1. ScMnCo intermetallic (Amm2), +2% biaxial strain in the (100) plane: GGA-PBE (remark: doubtful) total magnetic moment per atom 0.53 μ_B/atom
2. titanium niobium chromium nitride Ti$_3$Nb$_2$Cr$_3$N$_8$ (Pm), +3.6% biaxial strain in the (010) plane: GGA-PBEsol total magnetic moment per atom 0.40 μ_B/atom